Task: estimate the r2SCAN meta-GGA result for the Mn-Rh-Pt-Au compound MnRhPtAu (Pmmm).
Answer: volumetric mass density 15.06 g cm⁻³, mean distance to the closest neighbouring atom 2.762 angstrom, a 3.861 angstrom, b lattice parameter 3.950 angstrom, cell length c 3.974 angstrom and mean Rh-site bond distance (CN = 12) 2.778 angstrom

Task: estimate the r2SCAN meta-GGA result for calcium iridium boride (CaIr$_3$B) (Pm$\bar{3}$m).
Answer: volumetric mass density 14.27 g cm⁻³, mean distance to the closest neighbouring atom 2.263 angstrom, a 4.180 angstrom and average distance from the Ir site to its first coordination shell 2.090 angstrom

Q: What does DFT (PBEsol) give for lanthanum iridium boride (LaIr$_3$B$_2$) (P6/mmm)?
A: The volumetric mass density is 14.95 g cm⁻³, the mean distance to the closest neighbouring atom is 2.372 angstrom, the a is 5.516 angstrom, the cell length c is 3.108 angstrom and the mean La-site bond distance (CN = 20) is 3.166 angstrom.
Experimentally, it has a = 5.543, c = 3.116 Å (CeCo3B2 type).

Q: What does r2SCAN meta-GGA give for the Zr-Fe-Ni compound Zr$_8$Fe$_3$Ni (P422)?
A: The volumetric mass density is 7.101 g cm⁻³, the mean distance to the closest neighbouring atom is 2.688 angstrom, the a is 6.274 angstrom, the cell length c is 5.681 angstrom, the mean nearest-neighbour (NN) distance of nickel for a coordination number of 10 is 2.759 angstrom and the mean nearest-neighbour (NN) distance of iron for a coordination number of 10 is 2.727 angstrom.

Task: estimate the r2SCAN meta-GGA result for strontium ruthenium lead oxide (SrRuPb$_2$O$_6$) (R$\bar{3}$).
Answer: volumetric mass density 7.851 g cm⁻³, mean distance to the closest neighbouring atom 2.097 angstrom, a 6.136 angstrom, cell length c 13.60 angstrom and mean Sr-site bond distance (CN = 6) 2.471 angstrom

Q: What does r2SCAN meta-GGA give for CsScTe2 (P63/mmc)?
A: The volumetric mass density is 4.969 g cm⁻³, the mean distance to the closest neighbouring atom is 3.176 angstrom, the a is 4.351 angstrom, the cell length c is 17.66 angstrom and the mean Cs-site bond distance (CN = 6) is 3.775 angstrom.

Q: What does r2SCAN meta-GGA give for the Cu-Rh compound CuRh$_2$ (P$\bar{3}$m1)?
A: The volumetric mass density is 11.35 g cm⁻³, the mean distance to the closest neighbouring atom is 2.620 angstrom, the a is 2.663 angstrom, the cell length c is 6.419 angstrom and the mean Cu-site bond distance (CN = 12) is 2.641 angstrom.

Q: What does r2SCAN meta-GGA give for barium titanium tantalum oxide (Ba$_2$TiTaO$_6$) (P4/mmm)?
A: The volumetric mass density is 7.480 g cm⁻³, the mean distance to the closest neighbouring atom is 2.184 angstrom, the a is 5.731 angstrom, the cell length c is 4.052 angstrom and the mean Ti-site bond distance (CN = 6) is 2.039 angstrom.

Q: What does r2SCAN meta-GGA give for calcium mercury arsenide (CaHgAs) (P$\bar{1}$)?
A: The volumetric mass density is 6.798 g cm⁻³, the mean distance to the closest neighbouring atom is 2.807 angstrom and the mean nearest-neighbour (NN) distance of mercury for a coordination number of 4 is 2.816 angstrom.

Q: What does r2SCAN meta-GGA give for Li2AlInSe4 (I-4)?
A: The volumetric mass density is 3.959 g cm⁻³, the mean distance to the closest neighbouring atom is 2.461 angstrom, the a is 5.931 angstrom, the cell length c is 11.24 angstrom and the mean In-site bond distance (CN = 4) is 2.598 angstrom.

Q: What does DFT (PBEsol) give for the Yb-Co compound YbCo$_2$ (I4$_1$/amd)?
A: The volumetric mass density is 11.24 g cm⁻³.

Task: estimate the r2SCAN meta-GGA result for potassium yttrium ruthenium oxide (K$_2$YRuO$_6$) (Fm$\bar{3}$m).
Answer: volumetric mass density 4.354 g cm⁻³, mean distance to the closest neighbouring atom 2.121 angstrom, a 8.220 angstrom and mean Y-site bond distance (CN = 6) 2.232 angstrom

Task: estimate the r2SCAN meta-GGA result for strontium phosphide (SrP$_4$) (P2$_1$/c).
Answer: volumetric mass density 2.760 g cm⁻³, mean distance to the closest neighbouring atom 2.334 angstrom, a 6.074 angstrom, b lattice parameter 5.330 angstrom, cell length c 7.936 angstrom and lattice parameter β (conventional cell) 97.85 °

Task: estimate the DFT (PBEsol) result for B1 indium nitride.
Answer: volumetric mass density 8.510 g cm⁻³, mean distance to the closest neighbouring atom 2.325 angstrom, a 4.650 angstrom and mean In-site bond distance (CN = 6) 2.325 angstrom
In the lab, InN (P63mc) shows a density of 6.81 g/cm³ (298 K).

Task: estimate the r2SCAN meta-GGA result for SrPb$_4$Se$_4$S (Immm).
Answer: volumetric mass density 7.187 g cm⁻³, mean distance to the closest neighbouring atom 3.062 angstrom, a 4.359 angstrom, b lattice parameter 6.151 angstrom, cell length c 21.79 angstrom and mean nearest-neighbour (NN) distance of selenium for a coordination number of 6 3.089 angstrom

Q: What does DFT (PBEsol) give for the Ba-Bi compound Ba$_2$Bi (I4/mmm)?
A: The volumetric mass density is 6.244 g cm⁻³, the mean distance to the closest neighbouring atom is 3.575 angstrom, the a is 5.200 angstrom, the cell length c is 19.03 angstrom and the mean Bi-site bond distance (CN = 9) is 3.691 angstrom.

Q: What does r2SCAN meta-GGA give for sphalerite-type cadmium selenide (ε$_{biax}$ = -1% in the (110) plane)?
A: The volumetric mass density is 5.550 g cm⁻³, the mean distance to the closest neighbouring atom is 2.647 angstrom, the shortest Se–X distance (X in the first shell) is 2.647 angstrom, the d$_{max}$ from Se to its first coordination shell is 2.652 angstrom and the strain component in the direction normal to (110) is 1.034 %.
In experiments on unstrained CdSe (sphalerite, F-43m), the density is 5.674 g/cm³.

Task: estimate the DFT (PBEsol) result for the Li-Ga compound Li$_2$Ga (Cmcm).
Answer: volumetric mass density 3.094 g cm⁻³

Q: What does r2SCAN meta-GGA give for Cs$_2$PbGeBr$_6$ (R$\bar{3}$) (under 3 GPa)?
A: The volumetric mass density is 5.024 g cm⁻³, the mean distance to the closest neighbouring atom is 2.892 angstrom and the mean Cs-site bond distance (CN = 6) is 3.723 angstrom.

Q: What does HSE06+D3 give for C$_3$FN (P2$_1$/m)?
A: The volumetric mass density is 1.403 g cm⁻³, the mean distance to the closest neighbouring atom is 1.194 angstrom, the a is 4.386 angstrom, the b lattice parameter is 5.961 angstrom, the cell length c is 6.277 angstrom and the lattice parameter β (conventional cell) is 95.27 °.

Q: What does r2SCAN meta-GGA give for MgZn6S7 (R3m)?
A: The volumetric mass density is 3.804 g cm⁻³, the mean distance to the closest neighbouring atom is 2.338 angstrom, the a is 3.835 angstrom, the cell length c is 65.90 angstrom and the mean S-site bond distance (CN = 4) is 2.351 angstrom.

Task: estimate the r2SCAN meta-GGA result for NaSe2F2 (C2/m).
Answer: volumetric mass density 3.933 g cm⁻³, mean distance to the closest neighbouring atom 2.179 angstrom, a 6.818 angstrom, b lattice parameter 3.314 angstrom, cell length c 8.775 angstrom and lattice parameter β (conventional cell) 111.2 °

Q: What does r2SCAN meta-GGA give for Na$_5$H$_3$F$_2$ (C2/m)?
A: The volumetric mass density is 1.995 g cm⁻³, the mean distance to the closest neighbouring atom is 2.328 angstrom, the a is 11.02 angstrom, the b lattice parameter is 3.324 angstrom, the cell length c is 8.145 angstrom and the lattice parameter β (conventional cell) is 119.5 °.

Q: What does r2SCAN meta-GGA give for the Pd-Ag compound Pd$_4$Ag$_3$ (I4/mmm)?
A: The volumetric mass density is 11.23 g cm⁻³, the mean distance to the closest neighbouring atom is 2.786 angstrom, the a is 2.800 angstrom, the cell length c is 28.26 angstrom and the mean Pd-site bond distance (CN = 12) is 2.803 angstrom.

Task: estimate the r2SCAN meta-GGA result for Au2Ag3 (R-3m).
Answer: volumetric mass density 13.75 g cm⁻³, mean distance to the closest neighbouring atom 2.890 angstrom, a 2.890 angstrom, cell length c 35.96 angstrom and mean Au-site bond distance (CN = 12) 2.909 angstrom

Task: estimate the r2SCAN meta-GGA result for bismuth indium sulfide (BiInS$_3$) (R$\bar{3}$).
Answer: volumetric mass density 5.602 g cm⁻³, mean distance to the closest neighbouring atom 2.627 angstrom, a 6.810 angstrom, cell length c 18.59 angstrom and mean nearest-neighbour (NN) distance of sulfur for a coordination number of 4 2.736 angstrom

Q: What does r2SCAN meta-GGA give for the Hf-In-Tl compound HfIn$_2$Tl (I$\bar{4}$m2)?
A: The volumetric mass density is 11.23 g cm⁻³, the mean distance to the closest neighbouring atom is 3.022 angstrom, the a is 4.273 angstrom, the cell length c is 9.918 angstrom and the mean Tl-site bond distance (CN = 12) is 3.189 angstrom.

Q: What does r2SCAN+rVV10 give for tungsten titanium molybdenum selenide (W$_2$TiMoSe$_8$) (P3m1)?
A: The volumetric mass density is 7.529 g cm⁻³, the mean distance to the closest neighbouring atom is 2.535 angstrom, the a is 3.343 angstrom, the cell length c is 26.06 angstrom and the mean Se-site bond distance (CN = 3) is 2.536 angstrom.

Task: estimate the HSE06 hybrid DFT result for magnesium zinc oxide (Mg$_4$ZnO$_5$) (I4/m).
Answer: volumetric mass density 4.299 g cm⁻³, mean distance to the closest neighbouring atom 2.093 angstrom, a 6.669 angstrom, cell length c 4.214 angstrom and mean Mg-site bond distance (CN = 6) 2.103 angstrom

Q: What does r2SCAN meta-GGA give for Hg$_2$SnGeSb$_4$ (I$\bar{4}$)?
A: The volumetric mass density is 6.746 g cm⁻³, the mean distance to the closest neighbouring atom is 2.731 angstrom, the a is 6.468 angstrom, the cell length c is 12.70 angstrom and the mean Sb-site bond distance (CN = 4) is 2.786 angstrom.

Task: estimate the DFT (PBEsol) result for Zn$_3$SSe$_2$ (Cmc2$_1$).
Answer: volumetric mass density 5.026 g cm⁻³, mean distance to the closest neighbouring atom 2.361 angstrom, a 11.73 angstrom, b lattice parameter 6.772 angstrom, cell length c 6.421 angstrom and mean Zn-site bond distance (CN = 4) 2.400 angstrom

Q: What does r2SCAN meta-GGA give for perovskite KZnF3 (Pm-3m) (+1.5% biaxial strain in the (001) plane)?
A: The volumetric mass density is 3.959 g cm⁻³, the mean distance to the closest neighbouring atom is 2.198 angstrom, the shortest Zn–X distance (X in the first shell) is 2.004 angstrom, the d$_{max}$ from Zn to its first coordination shell is 2.055 angstrom and the strain component in the direction normal to (001) is -1.042 %.
Experiment gives unstrained KZnF3 (perovskite, Pm-3m) a density of 4.02 g/cm³.